r2SCAN+rVV10 run on V_S–H pair near the amorphous HfO2/1L WS2 heterointerface, z = 1.5 Å into the WS2 monolayer, with z = 0 at interface 1 (remark: one site in one model; one charge is only metastable; the passivant doesn't stay bonded at the defect; its depth differs with its charge; the same calculation in HSE06 missed its lab check) finished: transition level above valence band of monolayer WS2 (-1/-2) = 1.96 eV